{"formula": "BF3 adsorbed on fluorinated monoclinic HfO2(001), with 7.6 bridging F per nm²", "case": "coverage 0.95 per nm², intact", "xc": "r2SCAN+rVV10", "remark": "one of several forms of this termination; the surface is metastable, as it has a lower form", "minimum F-Hf distance between adsorbate F and surface Hf [Å]": 2.22, "minimum B-O distance between adsorbate B and surface O [Å]": 1.47, "largest change in d(B–F) from the free to the adsorbed molecule [Å]": 0.161}